| Crystal | Symmetry | Case | Method | Remark | Result |
|---|---|---|---|---|---|
| gaseous GaH(NH3) | - | name: amminehydridogallium | r²SCAN-D4//ωB97X-D3(BJ) | not checked against measurements; the ion is at best metastable; a dipole-bound anion wouldn't show in this basis | adiabatic electron affinity (optimised anion fragmented but still loosely held together) 0.08 eV |
| cubic IrAl | #221 | freestanding 0.48-nm-diameter nanowire oriented along the [100] direction, 4 atoms per repeat, as Al2Ir2 | RPBE on rescaled r²SCAN geometries | - | density of states at the Fermi level 0.339 states/(eV atom) |
| a-SiO2 (4.1 OH/nm²) | - | reaction Mo(CO)6 → Mo(CO)5* + CO at a full inhibitor layer of trimethoxy(propyl)silane (bound by Si(nPr)(OMe)3 + H* → SiC5H13O2* + CH4O; 2.8 per nm²), 1.45 nm² cell, gas at 10 Pa | transition-state theory on HSE06-D3(BJ)//r²SCAN+rVV10 | not checked against measurements; from a constrained structure, not a true saddle; one patch of a glass that a learned potential made; the final products' energy is unknown; the slab has a lower form; with estimated vibrations | log10 of the net rate per site in s⁻¹ at 150 °C, ignoring competing reactions -43.7; log10 of the net rate per site in s⁻¹ at 250 °C, ignoring competing reactions -35.4; log10 of the net rate per site in s⁻¹ at 350 °C, ignoring competing reactions -29.8 |
| wurtzite GaN | P63mc | Sb on N's site, charge +2, spin 1, about C1 symmetry, nucleus: Ga with 3 N at 1.89 to 1.92 Å and 1 Sb at 2.47 Å, 2.47 Å from the atom with the most spin | PBEsol on HSE06 geometries | the ground state is unsure; the isotropic part lacks core polarization | ⁶⁹Ga isotropic hyperfine coupling -23.4 MHz; Ga-69 dipolar hyperfine constant A_dip (A∥ = A_iso + 2A_dip) 10.4 MHz |
| BaCu8As4 | I4/m | r2SCAN structure | PBEsol + Boltzmann transport with a constant mean free path | not checked against measurements | transverse orbital magnetoresistance Δρ/ρ at Bλ = 100 T nm (averaged over three axes) 2.0 %; transverse orbital magnetoresistance Δρ/ρ at Bλ = 1000 T nm (averaged over three axes) 51 %; orbital LMR at B × MFP = 100 T nm (mean of three axes) 1.1 %; orbital LMR at B × MFP = 1000 T nm (mean of three axes) 21 % |
| pseudomorphic Mg on bare TiN(100) | - | 2 monolayers | r²SCAN+rVV10 | - | vacuum level relative to the Fermi level 3.48 eV; shortest bond from the contact layer to a substrate N atom 2.16 Å; size of the outermost atomic layer's Hirshfeld spin moment, per atom 0.00 Bohr magnetons |
| beta-silicon nitride | - | substitutional Re impurity at the Si site (ReSi), net spin 1 μB at charge -4 and 2 μB at charge -5, in a metastable form at charge -4 | DD-r²SCAN | one charge is never the lowest (negative U); a lower electronic state was found; an unsure charge correction; such values missed their lab check | Franck–Condon energy EFC in final charge state -4, from the ground-state geometry of initial charge state -5 0.63 eV; Huang-Rhys parameter for charge state -4, from the relaxed geometry of charge state -5 11; 1D effective phonon energy ħΩ, charge -4, -4/-5 CCD 46 meV; Franck–Condon energy EFC in final charge state -5, from the ground-state geometry of initial charge state -4 0.64 eV; Huang-Rhys parameter for charge state -5, from the relaxed geometry of charge state -4 11; 1D effective phonon energy ħΩ, charge -5, -4/-5 CCD 47 meV |
| anion dissociation (SiClBrI2⁻ → SiClBrI⁻ + I, gas phase) | - | - | ωB97M-V//ωB97X-D3(BJ) | not checked against measurements | dissociation energy at 0 K 1.29 eV |
| Mo(110) (clean surface) | - | C atom (in CO; bonded to O, and to 3 Mo of the surface) of the adsorbed product of the step Mo(CO)6 → Mo(CO)5* + CO*, coverage 0.89 per nm² | r²SCAN+rVV10 | the product may have lower forms | bond distance R(C–O) 1.27 Å; min. C-Mo bond length (to surface) 1.97 Å; longest C–Mo bond length to the surface 2.34 Å; vertical offset Δz from the highest non-H atom of the pre-adsorption surface 1.4 Å |
| a shorted capacitor of polar (Pca21) ZrO2 (001) between Nb(110) electrodes | - | 8 cation planes thick, bcc Nb strained to fit the film, abrupt single-domain model, polarization counted from cubic fluorite, at the interface that the polarization points away from | r²SCAN+rVV10 | not checked against measurements | area-normalised count of contacts from film oxygen to electrode niobium 22.5 per nm²; min. contact length (film O to electrode Nb) 2.12 Å; average O(film)–Nb(electrode) bond length 2.23 Å; area-normalised count of contacts from film zirconium to electrode niobium 26.3 per nm²; min. contact length (film Zr to electrode Nb) 2.93 Å; average Zr(film)–Nb(electrode) bond length 3.47 Å |
| otherwise adsorbate-free Si(001)-(2×1) | - | reaction Cl* + H* → HCl(g) (recombinative desorption) at the two atoms of one dimer (Ge-Cl and Ge-H), 2.36 nm² cell | rev-vdW-DF2//r²SCAN+rVV10 | not checked against measurements | reaction energy to the separated products 1.66 eV; reaction energy, final state = products on the surface before desorption 1.36 eV; ΔE_des of the gaseous product 0.30 eV |
| molybdenite (molybdenum disulfide) | #194 | Ar at an interstitial site (Ar_{i}) | HSE | - | shortest Ar–S bond length, q = 0 2.67 Å |
| cubic titanium nitride | #225 | freestanding 2.99-nm-thick (110)-oriented thin film, 20 atomic layers, 300 K, current along [1-10] | r²SCAN | not checked against measurements | width-normalised ballistic conductance for a chemical potential shift of -0.2 eV 31.5 G₀/nm; width-normalised ballistic conductance for a chemical potential shift of -0.1 eV 30.6 G₀/nm; width-normalised ballistic conductance for a chemical potential shift of +0.1 eV 32.8 G₀/nm; width-normalised ballistic conductance for a chemical potential shift of +0.2 eV 33.2 G₀/nm |
| clean CoSi2(111) surface with Si–Co–Si trilayer termination | - | F atom (in F3S; bonded to S; one of 3 alike) of reacted SF6 (split into F3S (on Co) and 3 × F (on Si)), coverage 0.91 per nm² | PBEsol ΔSCF on r²SCAN+rVV10 geometries | not checked against measurements; other products may be lower | ΔBE(F 1s) vs. F bonded to S in SF6(g) (adsorbate-free surface work function Φ added) -3.23 eV |
| reaction RhCl(PF3)2* + B* → Rh(PF3)2* + BCl* on the Rh(111) surface | - | - | r²SCAN+rVV10//rev-vdW-DF2 | the same calculation in rev-vdW-DF2 missed its lab check; the slab's lower magnetic state isn't used | activation energy relative to the separately adsorbed reactants 0.63 eV |
| SiBr2I2* → SiBrI2* + Br* on the Si-terminated NbSi2(10-12) surface | - | - | RPBE//rev-vdW-DF2 | further bonds break past the saddle | ETS − E(gas-phase reactant) 0.46 eV |
| InGaZnO4 in a low-density amorphous state at 5.53 g/cm³ | - | O atom (bonded to 3 Ga; to 1 In and 3 Ga without the defect; 2.54 Å from the defect) at an O vacancy (charge +2; the missing O was bonded to 2 Ga and 1 Zn; nearest metals Ga at 1.8 Å, Zn at 2.0 Å, Ga at 2.1 Å, Ga at 3.3 Å and Ga at 3.7 Å) | r²SCAN | not checked against measurements; a learned potential made the glass; without the cell's charged background, about 0.2 eV higher per unit of positive charge; with the core hole its sign may differ | initial-state O 1s core-level binding energy shift relative to the O average in the defect-free film 0.24 eV; initial-state O 1s core-level shift (CLS) from the same atom's binding energy in the pristine structure 0.10 eV |
| the gas-phase reaction Zr(tBu)Cl3 → ZrHCl3 + Me2C=CH2 | - | - | transition-state theory on CCSD(T)//PBE0-D3(BJ) | not checked against measurements | common logarithm of the unimolecular rate coefficient in the high-pressure limit (s⁻¹), 200 °C -0.6; common logarithm of the unimolecular rate coefficient in the high-pressure limit (s⁻¹), 300 °C 1.9; common logarithm of the unimolecular rate coefficient in the high-pressure limit (s⁻¹), 400 °C 3.6 |
| polar orthorhombic (Pca21) Hf0.5Zr0.5O2 with Y on 6.25% of the cation sites and F on 3.12% of the anion sites | - | stress-free, one quasi-random Hf15Zr15Y2O62F2 cell, single domain, axis 1 the long one and 3 along the polarization as counted from fluorite | r²SCAN+rVV10 | not checked against measurements | d33 -2.4 pm/V; d31 -2.3 pm/V; d32 -2.4 pm/V; d15 -2.6 pm/V; d24 7.4 pm/V; film piezoelectric modulus d33,f under substrate clamping, along c -3.86 pm/V |
| gas-phase dissociation Pd(hfac)2⁺ → Pd(hfac) + hfac⁺ (rearranged) | - | hfac: hexafluoroacetylacetonato | ωB97M-V//ωB97X-D3(BJ) | not checked against measurements | dissociation energy at 0 K 3.84 eV |
| gas-phase dissociative electron attachment e⁻ + RhMe(CO)2 → Rh(CO)2⁻ + CH3 | - | - | CCSD(T)//ωB97X-D3(BJ) | not checked against measurements | minimum energy thermochemically required for the reaction at 0 K 0.13 eV |
| gaseous Ti(NH2)(NMe2)2⁻ | - | triplet, anion of: amidobis(dimethylamido)titanium | B2GP-PLYP-D3(BJ)//ωB97X-D3(BJ) | the singlet is spin-contaminated, so the true gap may differ much; a ground state's spin is unsure; the ion is at best metastable | ΔE(triplet → singlet) excluding zero-point energy 0.16 eV |
| gaseous In(MeCp) | - | name: (methylcyclopentadienyl)indium | ωB97X-D3(BJ) | - | net atomic charge of indium in the Hirshfeld scheme 0.22 e; net Hirshfeld charge on the C₅H₄Me ligand -0.22 e |
| Mg-substituted perovskite SrTiO3 (1 Mg on Sr sites per 8 formula units) | - | stress-free, space group Amm2 | GGA-PBEsol | not checked against measurements | lowest Γ-point optical phonon frequency (40-atom cell, no LO-TO splitting) 62 cm-1; highest optic-mode wavenumber at the Brillouin-zone centre (cell of 40 atoms, LO–TO splitting omitted) 821 cm-1 |
| the fcc Cu(111) / 3 atomic planes of hcp Ti(0001) / 7 atomic planes of N-terminated rock-salt TiN(111) / fcc Cu(111) junction | - | listed from the bottom up, matched at 13:9:9:13 surface cells, strained by up to 2.1%, each crystal's close-packed rows turned from the last one's by 14° then 0° then 14°, the two leads aligned | r²SCAN | an idealized interface | interplanar spacing across the interface between the lower Cu and the Ti 2.26 Å; d_min(Cu–Ti) between the lower Cu and the Ti 2.45 Å |
| LaF3(0001) | - | top La atom (originally bonded to 9 F) carrying 1 hfac (the surface has 1 F fewer), 1.33 nm² cell | r²SCAN+rVV10 | - | atomic charge of La from Bader analysis 2.39 e; total Bader charge on the ligands -0.80 e; distance the La atom is displaced outwards 0.05 Å; shortest surface bond of the La atom 2.41 Å; no. of La-surface bonds left 8 |
| otherwise clean silicon (001) surface with 2×1 periodicity and a single antimony atom immediately below the reaction site | - | reaction Cl* + H* → HCl(g) (recombinative desorption) at neighbouring atoms of two dimers in one row (Si-Cl and Si-H), 2.36 nm² cell | r²SCAN+rVV10 | this method missed its lab check on barriers; the saddle may be that of another motion | activation energy Ea 2.58 eV; reverse barrier from the adsorbed products 0.07 eV; Ea,overall incl. desorption (largest energy increase from any state to a later one) 2.92 eV |
| TiO2 in the rutile structure with Hf occupying 1 of the Ti sites in 16 formula units | - | stress-free, space group Fmm2, the ideal rutile cell's axes a ≤ b | GGA-PBEsol | not checked against measurements; functionals disagree on whether it's polar; undoped rutile TiO2 comes out much too soft; includes local shifts around the defects | average polar displacement of Ti along a 0.000 Å; b component of the average Ti polar displacement 0.000 Å; average polar shift of Ti in the c direction 0.043 Å |
| polar orthorhombic (Pca21) Hf0.5Zr0.5O2 with La on 6.25% of the cation sites and compensating vacancies on 1.56% of the O sites | - | (111) film at +1% biaxial strain, one quasi-random Hf15Zr15La2O63 cell | r²SCAN+rVV10 | - | mean net Bader charge of La 2.14 e; mean net Bader charge of Hf 2.73 e; mean net Bader charge of Zr 2.68 e; mean net Bader charge of O -1.36 e |
| reaction Co(acac)3* → Co(acac)2* + acac* on Co/Si-terminated CoSi(100) | - | acac: acetylacetonate | harmonic transition-state theory on optB88-vdW//rev-vdW-DF2 | the same calculation in rev-vdW-DF2 missed its lab check on barriers; no saddle, and the path may rise further | base-10 logarithm of the forward reaction rate constant in s⁻¹ at 200 °C 5.0; base-10 logarithm of the forward reaction rate constant in s⁻¹ at 300 °C 6.6; base-10 logarithm of the forward reaction rate constant in s⁻¹ at 400 °C 7.6; log10(k_rev/s⁻¹) at 300 °C, per site at unit coverages -8.0; log10 γ at 300 °C, γ = reaction probability per gas-surface collision 0.0 |
| (110)-oriented germanium with hydrogen surface termination outside the reaction site | - | loss peak (mostly the Ge-H stretch of GeH bonded to three Ge; the lower in wavenumber of 2 such) in the infrared difference spectrum (after less before, reacting groups only, field normal to the surface, 20 cm-1 line width) of the step H2S(g) → SH* + H* (at two bonded surface atoms (bare Ge and bare Ge)), 1.4 nm² cell | r²SCAN+rVV10 | the product may have lower forms | harmonic frequency 2019 cm-1 |
| cubic yttrium hexaboride | #221 | r2SCAN structure | r²SCAN + Boltzmann transport with a constant mean free path | this method missed its lab check | ordinary RH at 295 K (low-field limit, negative if electron-like) -2.29 ×10⁻¹⁰ m³/C |